According to one-shot HSE06 on r2SCAN+rVV10 orbitals and geometries, a free-standing (101) slab of polar orthorhombic (Pca21) HfO₂ with 8 cation layers (polar axis c, with 2 × (OH⁻ added on the positive face and H⁺ added on the negative face) per 36 Å² cell) (remark: not checked against measurements; includes the effect of the field from its faces' net charge) has a slab energy in excess of the bulk crystal and free H₂O at 0 K, divided by the total area of both surfaces of 1.103 J/m2, a relative energy (references: bulk monoclinic P21/c and free H₂O, 0 K) of 385.1 meV per cation and a formation energy per pair of surface charges from the clean film and H₂O (negative when energetically favoured) of -1.881 eV.

According to LDA on r2SCAN+rVV10 geometries, a (111)-cut slab of cubic ZrO₂ (P4̄3m) with 5 cationic layers and vacuum on both sides (with 1 HF taken up on each face per 45 Å² cell) (remark: not checked against measurements; the film left that phase as it relaxed, and what it became depends on the search) has a slab energy in excess of the bulk crystal and free HF at 0 K, divided by the total area of both surfaces of 0.476 J/m2 and a relative energy (references: bulk monoclinic P21/c and free HF, 0 K) of 199.0 meV per cation.

At the PBEsol on r2SCAN+rVV10 geometries level, a free-standing (100) slab of tetragonal (P42/nmc) Hf₀.₅Zr₀.₅O₂ with 8 cation layers (indexed on a 3.6 × 3.6 × 5.2 Å cell, Hf and Zr in alternate planes, at -3% biaxial strain, bare) (remark: not checked against measurements; the film left that phase as it relaxed, and what it became depends on the search) shows a (E_slab − N·E_bulk)/(2A), with E_bulk at the same strain as the slab of 1.314 J/m2, an energy relative to the unstrained bulk monoclinic (P21/c) phase of 487.5 meV per cation and a magnitude of the vacuum-level offset between the two faces of 0.17 eV.